Simulation summary

When BaPd2Sb2 [P4/mmm] (on the lattice of BaPd2As2) is calculated with PET-OMat-S (machine-learned potential) (remark: doubtful: it relaxed to a cell whose proportions differ from the given one's by over 8%; without LO-TO splitting), the highest optical phonon frequency at Γ is 221 cm^-1.

We ran PBE on B2 RhAl [Pm-3m] (at 3 GPa) and found that its average DOS within approximately ±0.2 eV of the Fermi level is 0.282 states/eV per atom and its mean carrier speed at the Fermi energy is 5.591 10⁵ m/s.

When hexagonal BP [P6̄m2] is calculated with rev-vdW-DF2, the elastic stiffness c33 is 27.23 GPa and the elastic stiffness c44 is 6.31 GPa.

We ran PBE on monoclinic Cu₇KO₄ [C2/m] (remark: doubtful) and found that its conventional unit-cell parameter β is 97.77 deg.